Calculated properties

Calculations on a neutral calcium vacancy (site 2 of 2) in Sr<sub>2</sub>Ca<sub>2</sub>Au in #12 (30-atom supercell, elemental reference states) with PET-MAD-S 1.6 (machine-learned potential) (remark: doubtful: a label or description may not fit the structure that was computed) yield a formation energy E<sub>f</sub> of 0.96 eV.